When alpha-TiCl3 (R-3) is calculated with r2SCAN+rVV10, the formation energy is -1.98 eV/atom. When it is measured, the formation enthalpy is -172.5 kcal/mol (BiI3 type, 298 K).
We ran r2SCAN+rVV10 on barium carbonate (P6₃/m, hexagonal) and found that its formation energy is -2.32 eV/atom. Experiment gives BaCO3 (witherite, Pnma) a formation enthalpy of -1216.3 kJ/mol (298 K).
When Au3 I6 Ir1 (R3̄, rhombohedral) is calculated with r2SCAN+D4, the formation energy is -0.09 eV/atom.
We ran DFT (r2SCAN) on Ca5 Pb3 Zn1 (P6₃/mcm, hexagonal) and found that its formation energy is -0.59 eV/atom.